Computed values

Task: estimate the RPBE ΔSCF on r2SCAN+rVV10 geometries result for an O atom (in C11H10Co2O5; bonded to C; O-C 1.16 Å; one of 4 alike) of the adsorbed product of the step CCTBA → CO* + C11H10Co2O5* (CCTBA dissociates at its Co-C bond) on bare Cu(111) surface (θ = 1.14 nm⁻²) (remark: its lab check passed, but had no case like this; the product may have lower forms).
Answer: EB(O 1s) (EF = 0, calibrated to one experimental line) 531.83 eV

Q: What does HISS give for Se_Si–B_Si in diamond cubic silicon (M_tot = 0 μ_B at q = +1, M_tot = 1 μ_B at q = 0) (remark: such values missed their lab check)?
A: The vertical luminescence energy for conduction-band electron capture, initial defect charge +1 is 0.22 eV, the vertical optical ionization energy, electron to the conduction band, initial charge state 0 is 0.28 eV, the vertical emission energy for radiative capture of a hole by the defect in charge state 0 is 1.14 eV and the optical ionization energy (vertical) for hole detrapping from charge +1 is 1.20 eV.

Task: estimate the binary-encounter-Bethe (BEB) theory on G0W0 levels//ωB97X-D3(BJ) result for gaseous EtPO3H2 (name: ethylphosphonic acid) (remark: not checked against measurements).
Answer: Maxwell-averaged electron ionisation rate coefficient ⟨σv⟩ at Te = 2 eV 1.5e-16 m³/s, Maxwell-averaged electron ionisation rate coefficient ⟨σv⟩ at Te = 3 eV 1.6e-15 m³/s, Maxwell-averaged electron ionisation rate coefficient ⟨σv⟩ at Te = 5 eV 1.3e-14 m³/s and Maxwell-averaged electron ionisation rate coefficient ⟨σv⟩ at Te = 10 eV 8.1e-14 m³/s

Task: estimate the DFT-r2SCAN result for an In atom (with a share of the trapped electrons; neighbours O at 2.05, 2.20, 2.39 and 2.41 Å; nearest metal In at 2.88 Å; 1.31 Å from the defect) at an O vacancy (charge 0; the missing O was bonded to 2 In and 2 Zn; nearest metals In at 1.3 Å, Zn at 2.1 Å, In at 2.4 Å, Zn at 3.1 Å and Zn at 3.1 Å) in a-In–Ga–Zn–O with cation ratio In:Ga:Zn = 2:1:3 (remark: a learned potential made the glass).
Answer: change in s-orbital occupation in the atomic sphere relative to the same atom in the defect-free structure 0.17

Task: estimate the r2SCAN on r2SCAN+rVV10 geometries result for reacted SiH4 (split into SiH3 (on O) and H (on Zn)) on pristine (10-10)-oriented slab of wurtzite-phase ZnO (θ = 0.75 nm⁻²) (remark: other products may be lower).
Answer: ΔE_vac (adsorbate-covered minus adsorbate-free surface) 0.00 eV

Task: estimate the r2SCAN+rVV10 result for initially bare rutile SnO2(110), after replacing 0.8 O per nm² by S (1.29 nm^2 surface supercell) (remark: sensitive to the slab's thickness).
Answer: Bader charge state (average net charge) of newly added S attached to 2 Sn -0.86 e and r(S-Sn), average bond length for added S atoms bonded to 2 Sn 2.408 angstrom

Task: estimate the DFT-HSE06 result for diffusion of the Be_In-V_In complex in zincblende indium phosphide (space group F-43m) (path: the lowest for long-range travel, charge -4) (remark: the pair may not be bound; the same calculation in r2SCAN missed its lab check).
Answer: lowest principal value of the elastic dipole difference, saddle point minus orientation-averaged ground state (positive = expansive) -0.2 eV, intermediate principal value of the saddle-point elastic dipole tensor relative to the orientation-averaged ground state (positive = expansive) 3.4 eV and largest principal value of the saddle-point elastic dipole tensor relative to the orientationally averaged ground-state dipole tensor (positive for lattice expansion) 8.6 eV

Q: What does r2SCAN on r2SCAN+rVV10 geometries give for a free-standing (010) film of 12 cation layers cut from θ (C2/m) Al2O3 (indexed on a 11.8 × 2.9 × 5.6 Å cell, bare) (remark: not checked against measurements)?
A: The surface energy σ (mean of both faces) is 1.9 J m-2, the energy relative to bulk α-corundum (R-3c) is 372.5 meV per cation and the size of the vacuum-level shift from one face to the other is 0.00 eV.

Task: estimate the DFT-r2SCAN result for an O vacancy near the interface of amorphous SiO2 on β-Ga2O3(-201) (3.1 Å into the amorphous SiO2 from interface 2, at a site bonded to 2 Si) (remark: one site in one model; a metastable level in HSE06; not converged with the cell's size; the same calculation in HSE06 missed its lab check).
Answer: ε(+1/0) − E_VBM(β-Ga2O3) 1.03 eV

Q: What does ωB97M-V/SMD//B3LYP-D4 give for water attack on cluster-modeled Ta2O5 (TaO(OH)2-OTaO(OH)2) with Ta-O bond rupture in aqueous solution (hydrolytic cleavage in neat water with 4 additional explicit waters) (remark: this method missed its lab check; the metal has fewer neighbors than in many solids, so may react far more easily than its film; the metal may hold too few waters; ωB97M-V's barriers on metals are below measured ones; forms with a further bridge, which can be much lower, were left out)?
A: The largest free energy barrier at 25 °C measured from the reactants or any preceding minimum is 65.8 kJ/mol and the log₁₀(k_TST/s⁻¹) per bond (pure H₂O, 25 °C) is 1.3.

Task: estimate the r2SCAN with a full core hole result for an O atom (of a hydroxyl; neighbours Ga at 1.98 Å (which has 4 O), In at 2.24 Å (5 O), In at 2.31 Å (6 O); H at 1.031 Å; 1.03 Å from the defect) at interstitial H (charge +1; as a hydroxyl; nearest metals In at 2.6 Å, In at 2.7 Å, Ga at 2.7 Å, In at 2.8 Å and In at 3.0 Å) in a-In–Ga–Zn–O with cation ratio In:Ga:Zn = 2:1:2 (broadening = 1 eV, energy calibrated to expt. ZnO peak) (remark: such values missed their lab check; a learned potential made the glass).
Answer: X-ray absorption onset E_onset at the O K edge (0.25 Mb criterion) 532.93 eV, spectral centroid Ec of the oxygen K-edge absorption in the range 528 to 548 eV 539.94 eV, position of the 1st of 2 absorption peaks at the O K edge 534.4 eV and O K-edge absorption peak energy (2nd of 2 peaks) 540.2 eV

Task: estimate the rev-vdW-DF2 result for the band of the C-C stretch of CH3 bonded to C (the 3rd highest in wavenumber of 3 such; 2 modes per cell) at the reacting site after the step N-H* + Mo(NtBu)2(NMe2)2 → N-Mo(NtBu)2(NMe2)* + HNMe2 on (0001)-oriented β-Si3N4 with 6.0 NH2 and 6.0 NH surface species per nm² (supercell cross-section 1.5 nm²) (remark: the product may have lower forms).
Answer: mean internuclear distance r of the bonds taking part in the stretch 1.539 angstrom

Task: estimate the r2SCAN+rVV10 result for orthorhombic Pca2_1 HfO2:Ca (3.12% of cation sites) with compensating vacancies on 1.56% and additional uncompensated vacancies on 3.12% of the O sites (stress-free, single Hf31CaO61 special quasirandom structure, lowest-barrier path found without constraints for polarization reversal in 32 formula units) (remark: not checked against measurements; may be too high; the saddle is unconfirmed; may be too low; its saddle is one of uniform reversal; a path that begins at a vacancy wasn't tried).
Answer: polarisation switching barrier 55.6 meV per formula unit

Q: What does r2SCAN on HSE06 geometries give for Cd_Ga–Al_Ga in wurtzite gallium nitride (charge 0, spin 1/2, about Cs symmetry, nucleus: N with 3 Ga at 1.90 to 1.92 Å and 1 Cd at 2.14 Å, 3.55 Å from the atom with the most spin, mean of 2 alike) (remark: in a test radical the isotropic part was over 25% off the all-electron value)?
A: The isotropic part of the nitrogen-14 hyperfine tensor is 3.13 MHz and the ¹⁴N dipolar HFCC A_dip (A∥ = A_iso + 2A_dip) is 3.00 MHz.

Q: What does harmonic transition-state theory on optB88-vdW//rev-vdW-DF2 give for the reaction AlH3(N(CH3)3)* → AlH3* + N(CH3)3* on Mo(110) precovered with 2.9 (CH3)3CN per nm² (cell cross-section 1.75 nm^2) (remark: the same calculation in rev-vdW-DF2 missed its lab check on clean surfaces' barriers; it may split as it lands; only an estimate, as no saddle converged; may be too fast, as any rise to the separated fragments isn't counted)?
A: The log10 k_fwd (s⁻¹) at 200 °C is 2.8, the log10 k_fwd (s⁻¹) at 300 °C is 5.0 and the log10 k_fwd (s⁻¹) at 400 °C is 6.5.

Q: What does DFT-r2SCAN give for an ordered alloy with Ga on 1 of 16 Ge sites in Ge (space group Fd-3m) (neutral Ge15Ga cell of symmetry R3m, in tension along [111], other stresses relaxed)?
A: The d_min(Ge–Ge) at peak stress (neighbor pairs of the unstrained lattice) is 2.5 angstrom, the d_max(Ge–Ge) at peak stress over the neighbour pairs of the undeformed lattice is 2.90 angstrom, the smallest germanium–gallium separation at maximum stress between atoms that were neighbours at zero strain is 2.53 angstrom and the max. Ge-Ga interatomic distance at max. stress (zero-strain neighbor list) is 2.75 angstrom.

Task: estimate the DFT-r2SCAN result for vacancy-assisted Re migration in cubic OsAl (space group Pm-3m) (from substitutional Re on the Os sublattice plus an Os vacancy, the most stable pair having Re on an Al site) (remark: not checked against measurements; the host rearranges differently round the pair and the lone vacancy).
Answer: impurity–vacancy binding energy (positive if attractive) 0.22 eV

Task: estimate the DD-PBE0 on HSE06 geometries result for Sb_N in wurtzite aluminum nitride (charge +2, spin 1, about Cs symmetry, nucleus: N with 4 Al at 1.85 to 1.92 Å, 3.15 Å from the atom with the most spin, mean of 2 alike).
Answer: isotropic part of the nitrogen-14 hyperfine tensor 6.24 MHz, ¹⁴N dipolar HFCC A_dip (A∥ = A_iso + 2A_dip) 2.61 MHz, ¹⁴N nuclear quadrupole coupling constant -0.37 MHz and spin density integrated over the atom's Voronoi cell 0.097 electrons

Q: What does r2SCAN with HSE06 band edges give for Pb on Si's site in ZrSiO4 (space group I41/amd) (remark: a charge may not be stable; such peaks were too low in GaN)?
A: The emission maximum assuming radiative hole capture by a center of charge -1 is 2.74 eV.

Task: estimate the DFT-r2SCAN result for orthorhombic disilicon dinitride oxide (space group Cmc2_1) (sinoite-type, c < b < a setting, (001)[010] shear, all other stress components relaxed).
Answer: energy increase ΔE relative to the unsheared crystal at 1.4% shear strain 1.1 meV atom⁻¹, energy increase ΔE relative to the unsheared crystal at 3.5% shear strain 6.6 meV atom⁻¹, energy increase ΔE relative to the unsheared crystal at 7% shear strain 26.2 meV atom⁻¹, energy increase ΔE relative to the unsheared crystal at 10.5% shear strain 58.1 meV atom⁻¹, energy increase ΔE relative to the unsheared crystal at 14% shear strain 101.7 meV atom⁻¹ and energy increase ΔE relative to the unsheared crystal at 17.5% shear strain 155.3 meV atom⁻¹

Q: What does DFT-r2SCAN give for interstitial H atom in the vicinity of the a-La2O3/a-SiO2 interface (d = 1.6 Å from interface 2 into a-La2O3, first shell: 1 La / 1 O (charge +1), 4 La (charge -1)) (remark: one site in one model; includes a wider rearrangement of the stack; the H stays a proton, with its electrons on the stack's own atoms; not converged with the cell's size; its depth differs with its charge; the same calculation in HSE06 missed its lab check)?
A: The U_eff (q = 0) is -2.63 eV.

Task: estimate the HSE06-D3(BJ)//r2SCAN+rVV10 result for the ligand transfer F* + HBr → Br* + HF, which hands Br to a top Ca atom (originally bonded to 7 F) on CaF2(111) (1.52 nm² cell) (remark: r2SCAN+rVV10 missed its lab check on barriers; a barrierless path may exist; a higher saddle may lie on the way; the saddle covers only a later part of the step; the saddle covers only part of the step).
Answer: reverse barrier from the adsorbed products 0.34 eV

Task: estimate the LAK on r2SCAN geometries result for an O atom (bonded to 1 Ga and 2 Zn; 3.94 Å from the defect) at an O vacancy holding one H (charge +1; as H on metal; the missing O was bonded to 2 Ga and 1 Zn; nearest metals Ga at 1.9 Å, Ga at 1.9 Å, Zn at 2.3 Å, Zn at 3.6 Å and Zn at 3.7 Å) in amorphous In-Ga-Zn oxide (In:Ga:Zn = 1:4:1) (remark: such values missed their lab check; a learned potential made the glass).
Answer: nuclear quadrupole coupling constant C_Q of ¹⁷O 2.86 MHz

Task: estimate the PBEsol on HSE06 geometries result for O_i–Nb_Hf in baddeleyite-type hafnium oxide (charge 0, spin 1/2, about C1 symmetry, nucleus: O with 2 O at 2.03 to 2.28 Å and 3 Hf at 2.11 to 2.35 Å, part of the defect and with the most spin) (remark: this charge is never the stable one).
Answer: isotropic ¹⁷O hyperfine constant A_iso -37.6 MHz, electron–nuclear dipolar coupling constant T for ¹⁷O (A∥ = A_iso + 2T) -83.4 MHz, ¹⁷O NQCC -7.00 MHz and spin density integrated over the atom's Voronoi cell 0.525 electrons